DFT results

r²SCAN predicts that an O atom (bonded to 4 In; 3.90 Å from the defect) at interstitial H (charge -1; as a hydroxyl; nearest metals In at 2.5 Å, In at 2.5 Å, In at 2.6 Å, In at 2.8 Å and In at 3.2 Å) in a-In-Ga-O (cation ratio In:Ga = 3:1) (remark: not checked against measurements; a learned potential made the glass; metals trap two of the electrons, and in HSE06 such forms are almost never as stable as charge +1; includes a lasting rearrangement of the glass; without the cell's charged background, about 0.2 eV higher per unit of positive charge; with the core hole its sign may differ) has a ΔE_B(O 1s, initial state) with respect to the pristine-film O average of -0.09 eV and an initial-state ΔBE(O 1s) vs. the same atom without the defect of -0.33 eV.
r2SCAN on HSE06 geometries predicts that Ca replacing Ga paired with Mn replacing Ga in wurtzite gallium nitride [P6_3mc, no. 186] (charge 0, spin 3/2, about Cs symmetry) has a spin population summed over all Ca atoms of 0.00 electrons, a spin population summed over all Ga atoms of 0.12 electrons, a spin population summed over all Mn atoms of 2.84 electrons and a spin population summed over all N atoms of 0.04 electrons.
r2SCAN ΔSCF on HSE06 geometries predicts that an O atom (bonded to 1 Si at 1.60 Å and 1 P at 1.60 Å with an angle of 148°; bonded to the added P; 3.0 Å into the amorphous SiO2 from the interface) at a Si dangling bond (backed by three O) with P in place of the Si (charge 0; 4.3 Å into the amorphous SiO2 from the interface) in a stack of SiO2/Si0.75Ge0.25(110) strained to Si (remark: atoms' shifts narrowly missed their lab check; one small model of the interface) has a ΔBE(O 1s) vs. the interior mean of defect-free amorphous SiO2 of -0.05 eV.
optB88-vdW//rev-vdW-DF2 gives a layer of N atoms on the Al/Cu-terminated (001) facet of η2-CuAl (lattice axes ordered b < c < a) (1.23 nm² cell) (remark: not checked against measurements; the surface itself rearranges; at best metastable in rev-vdW-DF2) an adsorbate formation energy averaged over the layer, 11.4 nm⁻², with the chemical potential set by N2(g) of -0.70 eV and an adsorbate formation energy averaged over the layer, 12.2 nm⁻², with the chemical potential set by N2(g) of -0.54 eV.
harmonic transition-state theory on RPBE//rev-vdW-DF2 predicts that the reaction cyclo[CH(CH3)CH2CH2CH2CH2]* → cyclo[C(CH3)CH2CH2CH2CH2]* + H* on Si-terminated ZrSi2(021) (axes c < a < b) (remark: the reactant is unbound in this method, so this means little) has a 200 °C forward rate constant, log10(k/s⁻¹) of 0.8, a 300 °C forward rate constant, log10(k/s⁻¹) of 3.0 and a 400 °C forward rate constant, log10(k/s⁻¹) of 4.5.
GGA-PBEsol gives Cl replacing O in the TiN(001) / a-HfO2 / TiN(001) stack (2.4 Å from the electrode's outer plane at interface 1, at a site bonded to 2 Hf + 1 Ti, 8.6×10¹³ per cm²) (remark: one site in one model; includes a wider rearrangement of the stack; only its sign was checked against measurements) an electron Schottky barrier shift (positive if the effective work function rises) of -0.08 eV.
r2SCAN+rVV10 gives the band of the Ir-O stretch of O bonded to Ir and Ru (2 modes per cell) at the reacting site after the step RuO4 → RuO3* + O* on clean Ir(111) surface (1.0 nm² cell) (remark: not checked against measurements; the product may have lower forms) an I_IR per cell (E ⊥ surface) of 3.7 km/mol.
r2SCAN with half a core hole predicts that the O atom (of those within 4 Å) whose 1s level changes most at an O vacancy (charge 0) in non-crystalline InGaZnO4 formed by cooling at 3 kelvin per picosecond (remark: such values missed their lab check; a learned potential made the glass; some sites may ionize in a larger cell; some sites include a lasting rearrangement of the glass) has an onset energy E_onset of the O K absorption edge at 0.25 Mb (average of the 6 sites with a first coordination shell of 1 In, 1 Ga and 1 Zn, 1 eV broadening, calibrated against the measured ZnO peak) of 531.41 eV, a center of gravity of the O K-edge absorption from 528 to 548 eV (mean of 31 sites, 1 eV broadening, energy scale calibrated to the measured ZnO peak) of 538.76 eV, a lowest O K-edge XAS centroid among 31 sites (528–548 eV window, 1 eV broadening, aligned to the experimental peak of ZnO) of 537.94 eV, a normalized first moment of the O K-edge XAS over 528–548 eV (1 eV broadening, energy axis aligned to the experimental ZnO peak, highest of 31 sites) of 539.35 eV and a 1σ spread of the O K-edge absorption centroid over 31 sites of 0.33 eV.
r²SCAN predicts that CoAl [Pm-3m] (in tension along [100], other stresses relaxed) (remark: not checked against measurements; run without spin, though a magnetic state lies lower at the highest stress; in r2SCAN an instability sets in before the peak) has an ε_eng at peak tensile stress of 62.5 %.
r2SCAN-D4/SMD//B3LYP-D4 gives the aqueous cleavage of the Y-O bond of Y(OH)F(H2O)-OY(OH)2(H2O) (a cluster model of Y2O3) by HF (3 further explicit waters, etchant at 1 mol/L, a path on which the metal first binds the new group) (remark: this method missed its lab check; includes the metal's uptake of water; the metal may hold too few waters; forms with a further bridge, which can be much lower, were left out) an activation free energy from the separated reactants to the first transition state (Y–F bond formation) at 25 °C of -90.5 kJ/mol, a Gibbs free energy of the intermediate (bond intact, new non-water ligand on the metal) relative to the separated reactants at 25 °C of -127.7 kJ/mol and a Gibbs energy at 25 °C of the second transition state, where the yttrium–oxygen bond breaks, referenced to infinitely separated reactants of -98.4 kJ/mol.
PBEsol on HSE06 geometries predicts that Y replacing Zr in zirconium silicate [I4_1/amd, no. 141] (charge 0, spin 1/2, about C1 symmetry, nucleus: Y with 8 O at 2.22 to 2.39 Å, part of the defect, 4.83 Å from the atom with the most spin) (remark: the defect's images may have set the spin's place; the isotropic part lacks core polarization) has a ⁸⁹Y isotropic hyperfine coupling constant of -1.09 MHz and an A_dip(⁸⁹Y) (A∥ = A_iso + 2A_dip) of -0.94 MHz.
r²SCAN predicts that C replacing O in hexagonal lanthanum oxide [P-3m1, no. 164] (net spin 1 μB at charge +3 and 2 μB at charge +2, in a metastable form at charge +3) (remark: one charge is never the lowest (negative U); such barriers missed their lab check, and real ones can be far lower) has a classical barrier for electron capture at charge state +3 (configuration-coordinate diagram) of 0.94 eV and a Marcus barrier for electron capture in charge state +3 of 0.83 eV.
HSE gives Hf on Mg's site in MgZn3Se4 [P-43m] (an ordered alloy) a ZPL energy for hole capture by the +1 charge state of 1.89 eV, a lattice reorganization energy λ (h⁺ capture, initial q = +1) of 0.32 eV, a ⟨ħω⟩ (h⁺ capture, initial q = +1) of 24 meV, a lower-bound estimate of the Huang–Rhys parameter S for hole trapping in charge state +1 of 13.3, a classical barrier for nonradiative hole capture in charge state +1 of 1.88 eV and a peak photon energy emitted if hole capture by the +1 charge state is radiative of 1.56 eV.
r2SCAN+rVV10 gives the band of the Si-Ge stretch of GeH3 bonded to Si (mixed with the motion of the slab's own bonds; 2 modes per cell) at the reacting site after the step Ge2H6(g) → GeH3* + GeH3* (at an adatom and the nearest rest atom (bare Si and bare Si)) on clean Si(111)-2×2 with adatoms (1.5 nm² cell) (remark: the product may have lower forms; less sure, as it couples to atoms that were held) an intensity-weighted centroid of the harmonic frequencies of 434 cm^-1 and a ν̃_harm with H replaced by ²H of 433 cm^-1.
PBE0-D3(BJ)/SMD//B3LYP-D4 predicts that the aqueous-phase oxidation of SiH(OH)2-GeH3 (a model cluster for SiGe) with H2SO5 at the Si-Ge bond (3 further explicit waters, etchant at 1 mol/L, its parts already together, multistep oxidation) (remark: this method missed its lab check) has a Gibbs free energy of the reactant complex relative to the separated reactants at 25 °C of 8.5 kJ/mol, a free energy of activation from the separated reactants to the first transition state at 25 °C (Si–O bond formation with 2 hydrogen transfers) of 51.2 kJ/mol, a ΔG(INT1, adduct) at 25 °C relative to separated reactants of 43.2 kJ/mol, a relative free energy at 25 °C of the adduct formed as the second intermediate, with the sum of the isolated reactants set to zero of 39.0 kJ/mol, a third-transition-state Gibbs energy measured from the separated reactants, for formation of the Ge-O bond, breaking of the Si-Ge and O-O bonds and transfer of H, 25 °C of 61.6 kJ/mol and a G(product complex) − G(separated reactants) at 25 °C of -459.7 kJ/mol.
rev-vdW-DF2 gives the band of the Si-N stretch of NH2 bonded to Si (the higher in wavenumber of 2 such; 2 modes per cell) at the reacting site after the step N-H* + Hf(NEtMe)4 → N-Hf(NEtMe)3* + HNEtMe on β-Si3N4(0001) with 6.0 NH2 and 6.0 NH per nm² (1.5 nm² cell) (remark: the product may have lower forms) an average interatomic distance in the bonds that stretch of 1.729 Å.
DD-PBE0 on r2SCAN+rVV10 geometries predicts that Ruddlesden-Popper Sr5Ti4O13 with 1 Zr for Ti in 2 formula units (stress-free, space group C2) (remark: not checked against measurements) has a calculated electronic band gap of 3.5 eV.
HSE06 on r2SCAN+rVV10 geometries gives HfS2 (P-3m1) with P on 5.56% of the S sites (1.7×10²¹ cm⁻³) (bulk layered crystal, periodic array of neutral dopants, at the undoped r2SCAN+rVV10 lattice, no spin-orbit coupling) (remark: not checked against measurements; one dopant per cell can't show mixed charge states) a number of free carriers each dopant contributes to the host bands of 0.00.
HISS + one-dimensional multiphonon theory with HSE06 coupling gives Si replacing Al in theta-alumina (on the Al site with 4 O neighbours at a mean 1.77 Å, net spin 0 μB at charge +1 and 1 μB at charge 0) (remark: one charge is never the lowest (negative U); from an extrapolated curve; other routes probably dominate; such values missed their lab check badly, and real capture can be far faster) a direct multiphonon-emission cross section for conduction-band electron capture at 300 K, q = +1 of 2.2e-17 cm².
r2SCAN+rVV10//rev-vdW-DF2 gives the reaction Cu(Me-amd)* → Cu(CH3NC(CH3)NCH2)* + H* on Al-terminated θ-CuAl2(001) precovered with 6.2 C2H5 per nm² (1.46 nm² cell, Me-amd: N,N'-dimethylacetamidinate) (remark: the same calculation in rev-vdW-DF2 missed its lab check on clean surfaces' barriers; the layer has a lower arrangement that the search missed; the surface itself rearranges; the layer rearranges into a higher form than its reference, and a lower one may exist) a transition-state energy relative to the gas-phase reactant of -1.71 eV and a ΔE_a,app (covered − clean), with gas-phase reference states of 2.56 eV.
PBEsol ΔSCF on HSE06+D3(BJ) geometries gives an O atom (bonded to 3 Hf at 2.02 to 2.20 Å; 2.2 Å from the defect's centre; 4.1 Å into the amorphous HfO2 from the interface) at an O vacancy (charge +2; 3.2 Å into the amorphous HfO2 from the interface) in a stack of amorphous HfO2 on monolayer WS2 (remark: atoms' shifts narrowly missed their lab check; one small model of the interface) a ΔBE(O 1s) vs. the interior mean of defect-free amorphous HfO2 of 0.73 eV, an O 1s initial-state shift with respect to the average binding energy in the interior of the amorphous HfO2 without the defect of 0.83 eV and a core-hole relaxation contribution to the O 1s chemical shift vs. the defect-free a-HfO2 interior average of -0.10 eV.
r2SCAN+rVV10//rev-vdW-DF2 predicts that the reaction Sc(acac)3(g) + SiH4(g) → ScSi(s) + 9/2 C2H2(g) + 6 CO(g) + 8 H2(g) (acac: acetylacetonate) (remark: this method missed its lab check, putting depositions too far uphill) has a reaction energy (electronic) of 26.69 eV, a reaction free energy ΔG(T = 200 °C, p_i = 1 bar for each gas) of 13.17 eV, a reaction free energy ΔG(T = 300 °C, p_i = 1 bar for each gas) of 10.80 eV and a reaction free energy ΔG(T = 400 °C, p_i = 1 bar for each gas) of 8.42 eV.
LAK on r2SCAN geometries gives an O atom (neighbours Ga at 1.89 Å (which has 4 O), In at 2.09 Å (6 O), In at 2.25 Å (6 O); 2.84 Å from the defect) at an O vacancy holding one H (charge -1; as H on metal; the missing O was bonded to 3 In and 1 Zn; nearest metals In at 1.8 Å, In at 2.2 Å, Zn at 2.2 Å, In at 2.3 Å and Zn at 3.7 Å) in amorphous In-Ga-Zn-O (In:Ga:Zn = 2:1:2) (remark: such values missed their lab check; a learned potential made the glass; it may ionize in a larger cell; metals trap two of the electrons, and in HSE06 such forms are almost never as stable as charge +1) a ¹⁷O quadrupole coupling constant (C_Q) of 4.27 MHz and an asymmetry parameter η of the electric field gradient tensor of 0.10.
r²SCAN gives an O atom (bonded to 3 In and 1 Zn; 3.85 Å from the defect) at an O vacancy with one H 4.2 Å away (charge -1; as H on metal; the missing O was bonded to 1 In and 2 Ga; the metals nearest to the vacant site are Zn at 1.7 Å, In at 1.8 Å, In at 2.3 Å, In at 2.4 Å and Ga at 3.5 Å) in amorphous In-Ga-Zn-O (In:Ga:Zn = 4:1:1) (remark: such values missed their lab check; a learned potential made the glass; metals trap two of the electrons, and in HSE06 such forms are almost never as stable as charge +1) a ¹⁷O quadrupole coupling constant (C_Q) of -2.17 MHz and an asymmetry parameter η of the electric field gradient tensor of 0.72.